First-principles data

formula; space group; system; theory; ionization potential [eV]
tetragonal ordered Hg0.5Cd0.25Zn0.25S; I-42m, tetragonal; (110) surface, CdZnS2 termination above S, from the bulk band edges; r2SCAN; 5.9
rhombohedral Cs2KVF6; R-3m, rhombohedral; (01-12) surface, KVF4 termination above F, from the bulk band edges; HSE06; 5.1